First-principles data

At the harmonic transition-state theory on optB88-vdW//rev-vdW-DF2 level, NH3* dissociation to NH2* + H* on C6H6/Mo(110) with 1.1 C6H6 species/nm² (1.75 nm² cell) (remark: the same calculation in rev-vdW-DF2 missed its lab check on clean surfaces' barriers) shows a log10 of the forward rate coefficient in s⁻¹ at 200 °C of 5.2, a log10 of the forward rate coefficient in s⁻¹ at 300 °C of 6.4, a log10 of the forward rate coefficient in s⁻¹ at 400 °C of 7.3 and a log10 of the backward rate constant in site⁻¹ s⁻¹ at 300 °C and unit coverages of -1.4.
According to harmonic transition-state theory on r2SCAN+rVV10//rev-vdW-DF2, the reaction Ru(dmbd)(CO)3* → Ru(CO)3* + dmbd* on Ru(0001) precovered with 3.8 NH per nm² (1.59 nm² cell, dmbd: 2,3-dimethylbutadiene) (remark: the same calculation in rev-vdW-DF2 missed its lab check on clean surfaces' barriers; a lower path may have been missed; only an estimate, as no saddle converged; may be too fast, as any rise to the separated fragments isn't counted) has a log10 of the forward rate coefficient in s⁻¹ at 200 °C of -6.2, a log10 of the forward rate coefficient in s⁻¹ at 300 °C of -2.7, a log10 of the forward rate coefficient in s⁻¹ at 400 °C of -0.3 and a log10(s_r) at 300 °C, with s_r the reactive sticking coefficient without blocking by the layer of 0.0.